Simulation summary

With B3LYP-D4/C-PCM, we obtain for the second transition state of water attack on the SiGe model cluster SiF3-Ge(SiH3)3 in aqueous solution (Si–Ge cleavage pathway) (3 further explicit waters, in pure water, associative path; at this point: Si-Ge breaks) a Si-Ge distance (bond to the leaving group) of 3.104 Å and a magnitude of the imaginary frequency of 76 cm-1.